First-principles data

SnTiSe4 [P2/m, no. 10], phosphorus replacing selenium (PSe) (next to 1 Sn and 2 Ti), 1 out of 16; r²SCAN+D3(BJ); substitutional energy: 1.54 eV
NiSi2 [Fm-3m], (111) surface, 15.7 Å film; PET-OMat-S (machine-learned potential); surface energy: 1.10 J m-2
GeSi3O8 [C2, no. 5]; r2SCAN meta-GGA; a: 7.066 Å; b: 7.061 Å; lattice constant c: 6.937 Å
SnCdZr4C2 [P-6m2, no. 187], lead replacing tin (PbSn), 1 out of 4; PET-OMat-S (machine-learned potential); substitutional energy: 0.53 eV
SnGe9Si2 [P3m1, no. 156], neutral antisite tin on the silicon sublattice (SnSi) (site 1 of 2), 36-atom simulation cell; DFT (PBEsol); mean radial shift ⟨Δr⟩ of the defect's first neighbours (negative if inward): 0.175 Å; maximum host-atom displacement Δr_max: 0.181 Å
TaTiO4 [Cmmm, no. 65]; SevenNet-l3i5 (machine-learned potential); average volume per atom: 11.5 Å3/atom
YLaB4C4 [P4/m, no. 83]; DFT (PBEsol); bulk modulus: 178 GPa
monoclinic ZrO2 [P21/c], (001) surface, 8.0 Å film; DFT (PBE); E_vac − E_CBM: 3.20 eV [measured: ZrO2 (phase not stated): electron affinity = 2.5 eV]
Pd2Hf [I4/mmm, no. 139], gold replacing palladium (AuPd), 1 out of 18; revPBE; near-Fermi-level density of states (DOS, window half-width ≈ 0.4 eV): 0.492 states/eV per atom
monoclinic InGaO3 [C2/m], Ge substituting for Ga, 1 in 6; DFT (PBE); a: 13.30 Å; b: 3.274 Å; lattice constant c: 6.108 Å; mean dopant–neighbour distance over the 4 closest atoms: 1.812 Å; change in cell volume per atom: 1.472 %
hcp palladium; DFT (PBEsol); a: 2.719 Å; lattice constant c: 4.559 Å; ρ_calc: 12.10 g/cm^3; average distance from each atom to its closest neighbor: 2.719 Å; minimum nearest-neighbour distance: 2.719 Å [measured: Pd (Fm-3m): density = 12 g/cm³ (at STP)]
β-gallium(III) selenide [Cc, no. 9]; PBE+D3(BJ); theoretical widest band gap in the vicinity of the Fermi level: 0.991 eV; theoretical occupied-unoccupied gap: 0.991 eV [measured: band gap = 1.96 eV (β, 300 K, indirect, electroabsorption)]
Zn3Cd2MgO6 [Cm, no. 8], neutral cadmium vacancy (VCd) (site 2 of 2), 36-atom simulation cell; AM05+U; cell spin magnetic moment: 2 μB; maximum site-projected spin moment: 0.288 μB
Cd2MgSTe2 [I-4m2, no. 119], neutral cadmium vacancy (VCd), 30-atom cell, μ_i = μ_i(pure element); DFT (PBE); defect formation energy: 2.70 eV
Cu [Fm-3m], (111) surface, 8.4 Å film; r2SCAN meta-GGA; near-Fermi-level density of states (DOS, window half-width ≈ 0.2 eV): 0.328 states/eV per atom
CSi3(11-20) [R3m, no. 160], thickness t = 8.3 Å; DFT (PBEsol); E_vac − E_F: 4.68 eV
aluminum nitride [R-3m, no. 166], neutral nitrogen vacancy (VN), biaxially strained by +0.8% in the (111) plane, cell of 32 atoms; r2SCAN meta-GGA; theoretical widest band gap in the vicinity of the Fermi level: 3.235 eV; theoretical occupied-unoccupied gap: 0.000 eV [measured: undoped AlN (adamantine, P63mc): band gap = 6.2 eV (300 K)]
TiHfSi2(11-20) [R-3m, no. 166], thickness t = 7.6 Å; DFT (PBE); E_vac − E_F: 4.30 eV
ScNbN2Br2, sheet; DFT (PBEsol); a: 3.485 Å; b: 3.999 Å; thickness excluding van der Waals radii: 5.722 Å
Ti2NiMnO6 [R3, no. 146]; rigid-ion Morse (force field) (remark: not the ground state); ΔE_mix vs. R-3 NiTiO3 and R-3 MnTiO3: 3.768 meV atom⁻¹
Pb4S2SeTe [R3m], Br substituting for Se, 1 in 4; DFT (PBE); substitutional energy: 0.07 eV
MoWTi2Si4 [Pmm2, no. 25], neutral antisite tungsten on the titanium sublattice (WTi) (next to 4 Mo, 6 Si and 2 Ti), 32-atom cell, μ_i = μ_i(pure element); DFT (PBEsol); defect formation energy: 1.23 eV
AlIn4P2As3 [R3m, no. 160]; PET-OMat-S (machine-learned potential); lowest zone-center optical phonon frequency (negative if imaginary): 33.90 cm-1
GeCu2O4 [I-42m, no. 121]; MACE-MPA-0 (machine-learned potential); c44: 32.54 GPa
Bi2Sb2Se3S3, atomically thin sheet; MACE-MPA-0 (machine-learned potential); ΔE_mix vs. isostructural 2D BiSbS3 and 2D BiSbSe3: 8.563 meV atom⁻¹
BiSbP2O10 [P-1, no. 2]; DFT (PBEsol); hole effective mass m_h* harmonically averaged over directions: 2.856 m0
rammelsbergite (NiAs2) [Pnnm]; DFT (PBE); near-Fermi-level density of states (DOS, window half-width ≈ 0.4 eV): 0.365 states/eV per atom
alpha-AlF3 [R-3c], Si substituting for Al, 1 in 8; r2SCAN meta-GGA; a: 4.895 Å; mean dopant–neighbour distance over the 6 closest atoms: 1.881 Å; change in cell volume per atom: 1.569 %
vanadium diselenide, atomically thin sheet, +1.6% in-plane biaxial strain; DFT (PBEsol); E_vac − E_F: 5.04 eV
Al2CuCo(110) [P4/mmm, no. 123], thickness t = 8.2 Å; r2SCAN meta-GGA (remark: doubtful); E_vac − E_F: 4.72 eV
SiGeO4 [C2221, no. 20]; DFT (PBEsol); mean Ge–neighbor distance (4 nearest neighbors): 1.760 Å
Ti2FeP2Cl2 [Cm, no. 8]; r2SCAN meta-GGA (remark: doubtful); near-Fermi-level density of states (DOS, window half-width ≈ 0.2 eV): 0.644 states/eV per atom